Crystal; System; Theory; Remark; Result
(111) surface of TiN with a full NH overlayer where the next nitrogen layer would lie; Hf atom (bonded to 4 O, and to 3 N of the surface) of intact adsorbed Hf(OMe)4, surface concentration Γ = 1.08 nm⁻²; r2SCAN ΔSCF on r2SCAN+rVV10 geometries; "its lab check passed, but had no case like this; an idealized termination; its calibration, in a metal, may not carry over; less sure for a transition metal in a compound"; Hf 4f7/2 BE (vs. EF, one-point calibration to experiment) 15.94 eV
hydroxylated monoclinic HfO2(-111) surface (2.3 terminal OH/nm², 2.3 bridging OH/nm²); "surface Hf atom (bonded to 6 O, and to F of the adsorbate; 1.5 Å below the adsorbate-free surface's top heavy atom) beside reacted SF4 (split into F3S (on O) and F (on Hf)), surface concentration Γ = 0.76 nm⁻²"; HSE06 ΔSCF on r2SCAN+rVV10 geometries; "its lab check passed, but had no case like this; its calibration, in a metal, may not carry over; other products may be lower; less sure for a transition metal in a compound"; Hf 4f7/2 binding energy (referenced to the vacuum level of the adsorbate-free surface, calibrated to one measured line) 21.37 eV
AlN(0001) slab with three F adatoms per four first-layer Al atoms; Hf atom (bonded to 4 N, and to 2 F of the surface) of intact adsorbed Hf(NMe2)4, surface concentration Γ = 1.00 nm⁻²; r2SCAN ΔSCF on r2SCAN+rVV10 geometries; "its lab check passed, but had no case like this; the slab has an unscreened polarization field; partly dissociated, with a bond stretched by over 18%; the slab's own field lowers the top's lines by roughly 0.55 eV against the substrate's; its calibration, in a metal, may not carry over; a bond of the surface opens; less sure for a transition metal in a compound"; Hf 4f7/2 binding energy (referenced to the vacuum level of the adsorbate-free surface, calibrated to one measured line) 22.21 eV
(101) face of alpha-cristobalite SiO2 with 2.4 O-bound trimethylsilyl groups and 2.4 OH groups per square nanometre; "Hf atom (in a molecule with no bond to the surface; bonded to O and 11 C) of intact adsorbed Hf(MeCp)2Me(OMe), surface concentration Γ = 0.61 nm⁻²"; HSE06 ΔSCF on r2SCAN+rVV10 geometries; "its lab check passed, but had no case like this; one of several forms of this termination; its calibration, in a metal, may not carry over; less sure for a transition metal in a compound"; Hf 4f7/2 binding energy (referenced to the vacuum level of the adsorbate-free surface, calibrated to one measured line) 19.98 eV